At the r²SCAN+U level, rhombohedral MoSmO₃ (R-3, no. 148) shows an incompressibility of 157 GPa. According to anisotropic Eliashberg theory in PBEsol, orthorhombic PbBa (Cmcm, no. 63) has an anisotropic Eliashberg Tc of 0.0 K. According to DFT (PBEsol), tetragonal Cd₃Au₄Ta₃ (P4/mmm, no. 123) has a shear modulus μ of 44 GPa and an E of 120 GPa. At the r2SCAN meta-GGA level, tetragonal Zr₂YN₃(0 0 1) surface (P4/nmm, no. 129) shows a surface energy per unit area of 1.0 J/m^2. According to HSE06 hybrid DFT, monoclinic AlInZnAs₂Se (Cm, no. 8) has a calculated band gap of 1.6 eV. According to Ziman's formula (on r²SCAN's electron-phonon coupling, with PBEsol's spin-orbit correction), tetragonal ordered Hf₀.₅Zr₀.₅Al₃ (I4mm, no. 107) (spin-orbit: if heavy) has a r2SCAN phonon-limited temperature coefficient of resistivity α at room temperature with any correction for spin-orbit coupling of 0.397 % per K. According to DFT (PBEsol), orthorhombic CrY₂N₃ (Immm, no. 71) has a magnetic moment of 0.0 μB/atom. According to HSE06, with r²SCAN's spin-orbit correction, orthorhombic FeGeSi (Cmce, no. 64) (wavelength: 940, thickness: 600, diameter: 5, bias: 1.2, gap: HSE06, bands: hse06) has a calculated absorber energy bandgap (Eg) in the photodiode of 1.20 eV. At the r2SCAN meta-GGA level, orthorhombic Rh₃Fe₈Mn(1 1 2) surface (Pmmm, no. 47) shows a surface energy per unit area of 2.4 J/m^2. According to r2SCAN meta-GGA, trigonal CrInTe₂(0001) surface (P-3m1, no. 164) has a WF of 3.9 eV. At the r²SCAN+rVV10 level, monoclinic ordered Cd₀.₃₇₅Zn₀.₆₂₅Br₂(1 1 1) surface (P2/m, no. 10) shows a surface energy per unit area of 0.2 J/m^2. According to r2SCAN meta-GGA, cubic Ga₄Pt(4 1 1) surface (Im-3m, no. 229) has a surface energy per unit area of 0.1 J/m^2. According to ensemble Monte Carlo (on r²SCAN's valleys corrected by HSE06), tetragonal Zn₃GeP₂Se₂ (P-4m2, no. 115) (bands: hse06, direction: fastest, kelvin: 300, field: 100, length: 50) has a peak electron drift velocity of 1.10 10⁷ cm/s, an electric field to reach 90% of the maximum electron drift velocity of 14 kV/cm, a drop in electron drift velocity from its peak to its value at twice the peak field of 10 %, an electron vd (100 kV/cm) of 0.91 10⁷ cm/s, an average energy per electron in an electric field of 100 kV/cm of 0.264 eV and a mean electron velocity over the first 50 nm of travel (E = 100 kV/cm) of 1.38 10⁷ cm/s. At the r2SCAN meta-GGA level, Zr2CoNiGeSb (P21/m) shows a crystal density of 8.17 g/cm3, an energy above the convex hull of competing phases of 121 meV per atom, an atomisation energy per atom of 5.22 eV/atom and a D(EF) of 0.44 per eV per atom. At the r2SCAN meta-GGA level, orthorhombic cesium orthovanadate(0 0 1) surface (Pnma, no. 62) shows an ionization potential of 3.2 eV. According to optB88-vdW, CsCaInS3 (Cmcm) has an E_f of -1.5 eV/atom.